crystal	system	method	IAO net charge q(Pb) [e]	intrinsic atomic orbital charge on the ethanolamine ligand [e]	IAO partial charge of the OH ligand [e]	IAO charge on the most positive H [e]
[Pb(C2H7NO)(OH)]+ in water	distorted trigonal pyramidal, singlet, ligand bound by 1 alcohol OH and 1 amine N, protonated at coordinated alcohol O; ligand, in any protonation state: ethanolamine	ωB97M-V/SMD//B3LYP-D4 with no outer waters	1.28	0.36	-0.65	0.424